{"formula": "C16H10BrNO3", "sg": "P-1", "xc": "r²SCAN+rVV10", "hole mass (at 23° from [111]) [m_e]": 2.9, "hole mass (at 17° from b) [m_e]": 4.8, "hole mass (at 23° from [10−1]) [m_e]": 15}
{"formula": "rhombohedral Sc4NiPt2", "sg": "#166", "xc": "r2SCAN", "field gradient Vzz (Ni) [×10²¹ V/m²]": 0.41, "field gradient's asymmetry (Ni)": 0.00, "quadrupole coupling size (Ni) [MHz]": 1.59, "highest NQR line (Ni) [MHz]": 0.797}
{"formula": "monoclinic La6OsPt2Cl3", "sg": "#12", "xc": "r²SCAN+rVV10", "mean Bader charge (La) [e]": 1.45, "mean Bader charge (Os) [e]": -2.11, "mean Bader charge (Pt) [e]": -1.97, "mean Bader charge (Cl) [e]": -0.89}
{"formula": "monoclinic Rh2GeSb", "sg": "#11", "xc": "r2SCAN", "remark": "metallic, and in good metals electrons carry most of the heat", "bulk over shear modulus": 2.15, "longitudinal sound speed [km/s]": 5.16, "transverse sound speed [km/s]": 2.76, "mean sound speed [km/s]": 3.09, "Debye temperature [K]": 358, "minimum lattice thermal conductivity [W/(m K)]": 0.90}
{"formula": "orthorhombic Na2CuAlP2", "sg": "#72", "xc": "r2SCAN", "mean electron mass [electron masses]": 0.69}
{"formula": "cubic Ca6Sb2ON", "sg": "#225", "xc": "r2SCAN", "field gradient Vzz (Ca) [×10²¹ V/m²]": -6.44, "field gradient's asymmetry (Ca)": 0.00, "quadrupole coupling size (Ca) [MHz]": 6.35, "highest NQR line (Ca) [MHz]": 1.36, "field gradient Vzz (Sb) [×10²¹ V/m²]": 0.00, "field gradient Vzz (O) [×10²¹ V/m²]": 0.00}
{"formula": "rhombohedral MgSb2Te4", "sg": "#166", "xc": "r²SCAN+rVV10 shifted to the HSE06 gap", "calculated onset above band gap [eV]": 0.33, "onset of direct absorption at 10 per μm [eV]": 1.24, "direct absorption at 589 nm [per μm]": 57, "efficiency of an ideal solar cell 0.5 μm thick by direct absorption [%]": 21.1}
{"formula": "cubic TiNiRhAl", "sg": "#216", "xc": "r2SCAN", "nearest neighbours (Ni–Al) [Å]": 2.59, "nearest neighbours (Ti–Ni) [Å]": 2.59, "nearest neighbours (Ti–Rh) [Å]": 2.59}
{"formula": "Ba2AmZrO6", "sg": "P4/mmm", "xc": "HSE06", "calculated band gap [eV]": 2.51}
{"formula": "triclinic InPuO4(OH)2", "sg": "#2", "xc": "r²SCAN shifted to the HSE06 gap", "refractive index at long wavelengths": 2.10, "electronic permittivity": 4.39, "refractive index at 589 nm": 2.19, "birefringence at long wavelengths": 0.374, "birefringence at 589 nm": 0.422, "Abbe number": 14}
{"formula": "Sr4Si2O7F2", "sg": "P21/c", "xc": "r2SCAN", "electron mass (normal to the ab plane) [m_e]": 0.51, "electron mass (along a) [m_e]": 0.51, "electron mass (along b) [m_e]": 0.54}
{"formula": "Sc3MgO", "sg": "Cmcm", "xc": "r2SCAN", "unscreened plasma energy of free electrons [eV]": 2.52, "least unscreened plasma energy over polarisations [eV]": 1.38, "lowest plasmon [eV]": 8.85, "plasmonic quality −ε1/ε2 at 633 nm": 0.27, "sunlight absorbed by an opaque piece [%]": 46, "daylight through a 10 nm film [%]": 38}